DFT results

Task: estimate the r²SCAN result for Hf3TiFe8 in R3m, #160.
Answer: ΔH_f -0.2 eV atom⁻¹

Task: estimate the r²SCAN result for Au4In in C2/m.
Answer: reflectivity (450 nm) 60 %, reflectivity (550 nm) 73 %, reflectivity (633 nm) 77 % and reflectivity (650 nm) 78 %

Q: What does r²SCAN give for Sc3Au4Al7 in C2/m, #12?
A: The shortest Au–Al distance is 2.49 angstrom, the shortest Sc–Al distance is 3.02 angstrom and the shortest Sc–Au distance is 3.03 angstrom.

Task: estimate the r²SCAN result for Mg6CdZnO8 in P4/mmm, #123.
Answer: stiffness coefficient c11 278 GPa, stiffness coefficient c12 112 GPa, stiffness coefficient c13 108 GPa, stiffness coefficient c33 281 GPa, stiffness coefficient c44 119 GPa and stiffness coefficient c66 122 GPa

Q: What does r2SCAN+rVV10 give for MnTa2S6 in P-1?
A: The volume per atom is 21 Å3/atom.

Task: estimate the r²SCAN result for La3Mg2Ag in P4/mmm, #123.
Answer: μ_0M_s 0.016 T and electron spin polarisation at ε_F 25 %

Q: What does r²SCAN give for NiZn6 in Cmcm, #63?
A: The bare intraband plasma frequency ħω_p is 5.83 eV, the unscreened plasma energy (minimum over polarisation directions) is 4.45 eV, the lowest plasmon energy is 12.87 eV, the −ε_1/ε_2 at 633 nm is 0.27, the solar absorptivity of the opaque material is 31 % and the VLT (10 nm film) is 16 %.

Task: estimate the r²SCAN result for HfTiB3 in Cmcm, #63.
Answer: bare intraband plasma frequency ħω_p 4.12 eV, unscreened plasma energy (minimum over polarisation directions) 3.55 eV, lowest plasmon energy 21.97 eV, solar absorptivity of the opaque material 48 %, VLT (10 nm film) 24 % and spectral width of the hyperbolic regime 0.00 eV

Q: What does r²SCAN give for Ca2PdZn4Si3 in P-4m2, #115?
A: The shortest Zn–Si distance is 2.39 angstrom, the shortest Pd–Zn distance is 2.52 angstrom and the shortest Ca–Zn distance is 3.12 angstrom.

Task: estimate the r2SCAN+rVV10 shifted to the HSE06 gap result for C17H15FO3S in P-1, #2.
Answer: long-wavelength index of refraction 1.77, high-frequency dielectric constant 3.14, optical constant n at 589 nm 1.82, long-wavelength refractive-index anisotropy 0.249, birefringence Δn at 589 nm 0.288 and Abbe value 20

Task: estimate the r2SCAN+rVV10 result for Rb2As3 in Fmmm, #69.
Answer: stiffness coefficient c44 8.3 GPa, stiffness coefficient c55 4.5 GPa and stiffness coefficient c66 12.7 GPa

Q: What does r²SCAN give for Hf5MoN6 in C2/m, #12?
A: The computed SOC-corrected band gap is 0.00 eV.